DFT results

compound	space group	method	direct absorption onset at α = 1 μm⁻¹ [eV]	calculated excess of the optical onset over the energy gap [eV]	direct absorption onset at α = 10 μm⁻¹ [eV]	linear absorption coefficient (direct transitions, 589 nm) [per μm]	ideal solar cell efficiency for a 0.5 μm thick absorber with direct absorption only [%]
BiZnF5	C2/c	r²SCAN shifted to the HSE06 gap with spin–orbit coupling	5.41	0.36	5.55	0.00	0.0
Br6Pb2Sr	R-3m, No. 166	r²SCAN+rVV10 shifted to the HSE06 gap	3.89	0.55	4.52	0.00	0.5